Calculations on substitutional Au on the Hf site (AuHf) in monoclinic HfO₂ (spin magnetic moments of 1 and 0 μB in charge states 0 and -1, respectively) with HISS (remark: one charge is never the lowest (negative U); such values missed their lab check) yield a vertical emission energy if radiative (electron capture at charge 0) of 3.34 eV and a vertical photoionization energy (electron release from charge -1) of 6.32 eV.